HSE06+D3 run on sulphur (P3221), (11-20) in-plane biaxial strain of +3% finished: unit-cell edge length a = 8.181 Å, cell length c = 4.456 Å, density = 1.898 g/cm³, mean nearest-neighbour distance = 2.055 Å, shortest bond length from S to its first coordination sphere = 2.053 Å, longest S bond length in the first coordination shell = 2.058 Å; vs lab value: unstrained S (octahedral (orthorhombic), Fddd): density = 2.07 g/cm³ (273 K)